DFT (r2SCAN) predicts that an H atom (neighbours In at 1.83 Å (which has 5 O), In at 2.15 Å (5 O); nearest O at 2.47 and 2.55 Å) at an O vacancy holding one H (charge -1; as H on metal; the missing O was bonded to 3 In and 1 Zn; nearest metals Zn at 1.7 Å, In at 2.0 Å, In at 2.3 Å, In at 2.3 Å and Zn at 3.0 Å) in InGaZnO4 with an amorphous structure (remark: such values missed their lab check, which had only other elements; a learned potential made the glass; it may ionize in a larger cell; metals trap two of the electrons, and in HSE06 such forms are almost never as stable as charge +1) has a ²H C_Q of 0.054 MHz and an EFG asymmetry parameter η of 0.22.